Q: What does DFT-r2SCAN give for mercuric fluoride (P63/mmc)?
A: The formation energy per atom is -1.49 eV/atom.
When HgF2 (Fm-3m) is measured, the formation enthalpy is -105 kcal/mol (298 K).

Task: estimate the PET-MAD result for beta-tridymite-type beryllium fluoride (temperature: 800).
Answer: average linear CTE (300–800 K, MD with a universal MLIP) 9.3 ×10⁻⁶ K⁻¹